First-principles data

PET-OMAD-S (machine-learned potential) predicts that Al3In2N3Sb2 (Cm, no. 8) has a polycrystalline shear modulus in the Voigt-Reuss-Hill approximation of 34.14 GPa, a polycrystalline Young's modulus (Hill) of 90.98 GPa, a Poisson's ratio ν_H in the Hill approximation of 0.332, a longitudinal wave speed c_L in a polycrystal of 5.021 km/s, a polycrystalline shear wave velocity of 2.517 km/s and a Θ_D (elastic) of 318.6 K.